First-principles data

CsKPH (space group P3m1)
functional: AFQMC
cohesive energy (E_coh): 2.233 eV atom⁻¹

NaAgC2 (space group #123)
functional: AFQMC
cohesive energy (E_coh): 4.406 eV atom⁻¹

3R-copper aluminum oxide
functional: AFQMC
cohesive energy (E_coh): 5.532 eV atom⁻¹

TeS2 (tellurium disulfide) (space group #5)
functional: AFQMC
cohesive energy (E_coh): 2.745 eV atom⁻¹

cubic aluminum phosphide
functional: AFQMC
cohesive energy (E_coh): 4.307 eV atom⁻¹
experimental value: cohesive energy 186.85 kcal/mol (sphalerite, heat of atomization from formation and evaporation heats)

BaSrBiCl (space group #8)
functional: AFQMC
cohesive energy (E_coh): 3.594 eV atom⁻¹

PNF2 (space group #36)
functional: AFQMC
cohesive energy (E_coh): 4.384 eV atom⁻¹

CuAgZnSiS4 (space group I-4)
functional: AFQMC
cohesive energy (E_coh): 3.771 eV atom⁻¹